First-principles data

Compound  Case  Method  Remark  Result
amorphous SiO2 with 4.1 OH per nm²  etch step (*O)3SiF + Cl2(g) → (*O)2SiClF + *OCl (Cl2 breaking the Si-O back bond), at the Si that starts bonded to F at 1.59, O at 1.60, O at 1.63 and O at 1.63 Å, whose 1.63 Å bond breaks, 1.45 nm² cell  HSE06-D3(BJ)//r2SCAN+rVV10  not checked against measurements; one patch of a glass that a learned potential made; one site of one small amorphous model; the reference surface relaxed to a lower form; the surface is metastable, as it has a lower form  E$_{ads}$ of the reactant (negative if bound) -0.44 eV; reaction energy from separated reactants to product 0.43 eV; energy change on forming the product from the separated reactants at the most favourable site identified 0.08 eV
a-InGaZnO (In:Ga:Zn = 3:1:2)  Zn atom (bonded to 4 O; 3.92 Å from the defect) at interstitial H (charge -1; as H on metal; nearest metals In at 1.8 Å, Zn at 2.0 Å, Ga at 2.7 Å, In at 2.8 Å and Zn at 2.9 Å)  r²SCAN  not checked against measurements; a learned potential made the glass; usually not the lowest form at this charge; includes a lasting rearrangement of the glass; without the cell's charged background, about 0.2 eV higher per unit of positive charge; with the core hole its sign may differ  Zn 1s binding energy shift without final-state effects, relative to the Zn average in the defect-free film 0.08 eV; Zn 1s binding energy shift in the initial-state approximation, relative to the same atom without the defect 0.05 eV